{"compound": "Pd2Ge", "space_group": "I4/mmm", "method": "HSE06", "calculated band gap [eV]": 0.00}
{"compound": "Na2Y2HfSe6", "space_group": "C2/m", "method": "r2SCAN + SOC", "valence split off energy [eV]": 0.45, "valence spin splitting [meV]": 0.00, "valence spin splitting coefficient α [eV Å]": 0.00, "conduction spin splitting [meV]": 0.00, "conduction spin splitting coefficient α [eV Å]": 0.00}
{"compound": "KFe(HPO3)2", "space_group": "P63mc", "method": "r2SCAN+U", "field gradient Vzz (K) [×10²¹ V/m²]": -0.096, "field gradient's asymmetry (K)": 0.02, "quadrupole coupling size (K) [MHz]": 0.139, "highest NQR line (K) [MHz]": 0.070, "field gradient Vzz (Fe) [×10²¹ V/m²]": 1.54, "field gradient's asymmetry (Fe)": 0.01}
{"compound": "LiBi2Cl7", "space_group": "P-1", "method": "r2SCAN+rVV10", "volume [Å³ per atom]": 27.9}
{"compound": "Ta8B11", "space_group": "Imm2", "method": "r²SCAN", "interband ε2 (3 eV)": 17, "interband ε2 (5 eV)": 11}
{"compound": "Mg2Ir2Zn", "space_group": "P4/mbm", "system": "193Ir Mössbauer spectroscopy", "method": "r²SCAN", "isomer shift against Ir metal (Ir) [mm/s]": 0.51}
{"compound": "LiCoPtS4", "space_group": "Imma", "method": "r2SCAN shifted to the HSE06 gap", "refractive index at long wavelengths": 3.08, "electronic permittivity": 9.48, "refractive index at 589 nm": 3.67, "birefringence at long wavelengths": 0.047, "birefringence at 589 nm": 0.086, "onset of direct absorption at 1 per μm [eV]": 2.19}
{"compound": "Sc2ZrRh3", "space_group": "Cmmm", "method": "r²SCAN", "interband ε2 (3 eV)": 8.0, "interband ε2 (5 eV)": 13}
{"compound": "V4Rh3Pt2", "space_group": "C2/m", "method": "r²SCAN", "shear modulus [GPa]": 108, "Young's modulus [GPa]": 279, "Poisson ratio": 0.29, "density [g/cm³]": 12, "hydrostatic bulk modulus [GPa]": 225, "universal anisotropy index": 0.78}
{"compound": "Nd7VO4Se8", "space_group": "Pbam", "method": "r²SCAN", "electrons per atom (filled shells, Nd 5d)": 1.4, "band centre from the valence band top (filled shells, Nd 5d) [eV]": -3.29, "electrons per atom (filled shells, V 3d)": 3.3, "band centre from the valence band top (filled shells, V 3d) [eV]": -2.06, "electrons per atom (filled shells, O 2p)": 4.9, "band centre from the valence band top (filled shells, O 2p) [eV]": -4.00}
{"compound": "Ti4Mn3Co", "space_group": "P4/mmm", "method": "r2SCAN + SOC", "spin magnetisation [T]": 0.18}
{"compound": "YInBr4", "space_group": "C2/m", "method": "r2SCAN+rVV10", "formation energy [eV per atom]": -1.63}